Simulation summary

diamond cubic Si, Ta on a lattice site, net spin 1 μB at charge 0 and 2 μB at charge -1 by r2SCAN (remark: such values missed their lab check) → ΔE_rel at q = 0, initial geometry q = -1 0.03 eV, Huang–Rhys factor S for relaxation in charge state 0 from the geometry of charge state -1 1.1, effective phonon frequency ħΩ for charge state 0 in the 0/-1 configuration coordinate diagram 25 meV, ΔE_rel at q = -1, initial geometry q = 0 0.03 eV, Huang–Rhys factor S for relaxation in charge state -1 from the geometry of charge state 0 1.1, effective phonon frequency ħΩ for charge state -1 in the 0/-1 configuration coordinate diagram 25 meV